DFT results

[PBEsol on HSE06 geometries] HfZrO4 in Pc, vacancy–yttrium defect pair (VO–YHf), polar orthorhombic phase, Hf and Zr in alternate (001) planes, charge 0, spin 1/2, on the O site with 2 Hf and 1 Zr at a mean 2.11 Å, about C1 symmetry, nucleus: Zr with 7 O at 2.04 to 2.28 Å, 3.54 Å from the atom with the most spin (remark: the isotropic part lacks core polarization): ⁹¹Zr anisotropic hyperfine coupling constant b (A∥ = a + 2b) = -0.62 MHz